First-principles data

## C15 CaNi2 [Fd-3m], (311) surface
r2SCAN results
work function: 3.2 eV

## MgNi3B2 [P6422], (11-20) surface, no spin
r2SCAN results
work function: 4.4 eV

## orthorhombic Ga2AuTm(0 4 1) [Cmcm]
r2SCAN results
work function: 4.0 eV

## Sc$_3$ZnGa$_2$(01$\bar{1}$2) slab [P$\bar{3}$m1]
r2SCAN results
work function: 3.8 eV

## VW4Mo4 [Fmmm], (100) surface
r2SCAN results
work function: 4.7 eV

## Zr$_5$Te(001) slab [C2/m]
r2SCAN results
work function: 3.7 eV

## W$_6$Mo(40$\bar{4}$1) slab [R$\bar{3}$]
r2SCAN results
work function: 4.3 eV

## RhTe(20$\bar{2}$1) slab [P6$_3$/mmc]
r2SCAN+rVV10 results
work function: 4.8 eV